At the PET-OMat-S (machine-learned potential) level, HfPtS2Se2 in C2/m (remark: doubtful: it includes the strain energy of another functional's geometry) shows a ΔH_f of -0.85 eV atom⁻¹.
According to LDA, hcp Ni in P63/mmc (uniaxial strain ∥ [1-100]: -1.6%) (remark: doubtful) has a mean carrier speed at the Fermi energy of 2.042 10⁵ m/s.